compound; theory; height h of Zr above the top atoms of the bare surface [Å]; Zr displacement from the ideal lattice site [Å]; Zr–Si NN distance [Å]; Zr–Ta NN distance [Å]; Bader charge on Zr [e]; maximum displacement of the host atoms [Å]
TaSi2(10-12) slab with one Zr atom substituted at the Ta site 1.2 Å below its Si-terminated surface; rev-vdW-DF2; -0.99; 0.23; 2.66; 3.23; 1.26; 0.22